Formula	Space group	Case	Method	Remark	Result
PbSO3	Pnma	(001) surface, 13.5 Å film	DFT (PBEsol)	-	electron affinity 2.60 eV
Sn₂Pb₂SeS₃	#123	-	BLYP	-	elastic Debye temperature 230.1 K
CsCl-type nickel monoaluminide	-	-	optB86b-vdW	-	density of states within about 0.4 eV of the Fermi level 0.420 states/eV per atom
NaCl-type tin monoselenide	-	In incorporated on the Sn sublattice, 1 in every 16 substituted	DFT (r2SCAN)	doubtful	net spin moment of the cell 0.465 μB; largest spin moment on one atom 0.102 μB